| Crystal | Space group | Functional | Net magnetic moment [μB/atom] |
|---|---|---|---|
| KBa₂CaHf₃TaO₁₂ | No. 1 | r²SCAN | 0.00 |
| ThMo₆Se₈ | No. 148 | r2SCAN+rVV10 | 0.00 |
| CuNbO₃F | No. 2 | r2SCAN+U | 0.00 |
| Pb7Bi4Se13 | C2/m | r2SCAN+rVV10 | 0.00 |
| CaCdTaN₃ | No. 9 | r2SCANh | 0.00 |
| Nb₂MoSe | No. 133 | r²SCAN | 0.00 |
| BeIrSbS₂ | No. 29 | r2SCAN+rVV10 | 0.00 |
| Nb8InSb | P4/m | r²SCAN | 0.00 |
| YCo₂Si₂ | No. 139 | r²SCAN | 0.00 |
| NaSr2MgRe2O9 | P4/mmm | r²SCAN | 0.00 |
| CdGeO3 perovskite | Pnma | r²SCAN | 0.00 |
| NiPt₂Al₆ | No. 164 | GGA-PBEsol | 0.00 |